Crystal & Theory & Central-atom-to-ligand Mg-C distance [Å] & Intrinsic atomic orbital (IAO) charge of the central Mg atom [e] & net Bader charge on the Mg center [e] \\
\hline
gaseous Mg(nPr)2 & PBE0-D3(BJ) & 2.107 & 1.34 & 1.53 \\